First-principles data

We ran hybrid DFT (HSE06) on Sn on Ga's site with added H near the interface of amorphous Al2O3 on β-Ga2O3(-201) (2.3 Å deep, β-Ga2O3 side of interface 1) (remark: one site in one model; shallow levels aren't counted; its depth differs with its charge) and found that its stable charge across the gap of β-Ga2O3 is 2 e.

When H interstitial near the a-SiO2/β-Ga2O3(010) interface (host a-SiO2, depth from interface 1: 3.4 Å, bonded neighbors: 1 O at q = +1, 1 Si at q = -1) is calculated with hybrid DFT (HSE06) (remark: one site in one model; shallow levels aren't counted; its depth differs with its charge), the stable charge across the gap of β-Ga2O3 is 1 e.